First-principles data

crystal	space group	functional	real part ε1 of the complex permittivity for 633 nm light	imaginary permittivity ε″ at 633 nm
TiCuIn2	P4/mmm, No. 123	r²SCAN	8.4	18
SrMgRh2Ge2	P4mm, No. 99	r²SCAN	2.4	16